DFT results

Crystal & Symmetry & Theory & Result \\
\hline
TiV7 & R-3m & r2SCAN & titanium 3d occupation number per atom 3.0; mean energy of the filled titanium 3d states measured from the Fermi level -1.43 eV; vanadium 3d occupation number per atom 4.0; mean energy of the filled vanadium 3d states measured from the Fermi level -1.50 eV \\
Y2OBr3 & C2/m & r²SCAN+rVV10 & formation enthalpy -2.6 eV atom⁻¹ \\
As2K5Rb & P3m1 & HSE06 & computed bandgap energy 0.7 eV \\
Cr2MnCo & Pmmm & r2SCAN & Fermi-level DOS projected onto Cr 3d orbitals (per eV per Cr atom) 0.38; Fermi-level DOS projected onto Mn 3d orbitals (per eV per Mn atom) 0.33; Fermi-level DOS projected onto Co 3d orbitals (per eV per Co atom) 0.47 \\
Ba4BrI2In & P2/m & HSE06 & computed energy gap including spin-orbit interaction 0.00 eV \\
CaCsN3O6 & R3 & r2SCAN & principal EFG component Vzz at the Cs site -0.90 ×10²¹ V/m²; ηQ(Cs) 0.00; absolute value of the nuclear quadrupole coupling constant of cesium 0.074 MHz; highest NQR transition frequency for Cs 0.016 MHz; principal EFG component Vzz at the Ca site -0.37 ×10²¹ V/m²; ηQ(Ca) 0.00 \\
Ag12Al5Sr2 & R-3m & r2SCAN & optical dielectric constant (real part, 633 nm) -17; imaginary dielectric function ε2(633 nm) 13 \\
B3Fe8Sn2 & Pmmn & r2SCAN & Sn atomic magnetic moment μ(Sn) -0.06 μB \\